First-principles data

tetragonal Nb2Fe (I4/mmm) by SevenNet-0 (machine-learned potential) (remark: doubtful: it relaxed to a cell whose proportions differ from the given one's by over 8%) -> elastic constant C44 35.15 GPa, highest zone-centre vibration of the computed cell 221.5 cm⁻¹, Poisson's ratio (Hill average) 0.420, longitudinal speed of sound in a polycrystal 5.540 km/s, transverse speed of sound in a polycrystal 2.052 km/s, elastic Debye temperature 277.0 K
tetragonal Mg4S2SeTe (P-4m2) by PET-OMat-S (machine-learned potential) -> elastic constant C44 19.70 GPa, highest zone-centre vibration of the computed cell 355.2 cm⁻¹, Poisson's ratio (Hill average) 0.356, longitudinal speed of sound in a polycrystal 4.737 km/s, transverse speed of sound in a polycrystal 2.240 km/s, elastic Debye temperature 251.4 K
hexagonal Ti5Cr (P-62m) by SevenNet-0 (machine-learned potential) (remark: doubtful: it relaxed to a cell whose proportions differ from the given one's by over 8%) -> elastic constant C44 23.06 GPa, highest zone-centre vibration of the computed cell 199.2 cm⁻¹, Poisson's ratio (Hill average) 0.423, longitudinal speed of sound in a polycrystal 5.540 km/s, transverse speed of sound in a polycrystal 2.021 km/s, elastic Debye temperature 269.3 K
trigonal Na2TiAlTe4 (P-3m1), 1:1 superlattice by MACE-MPA-0 (machine-learned potential) -> elastic constant C44 12.03 GPa, Poisson's ratio (Hill average) 0.279, longitudinal speed of sound in a polycrystal 3.215 km/s, transverse speed of sound in a polycrystal 1.782 km/s, elastic Debye temperature 196.3 K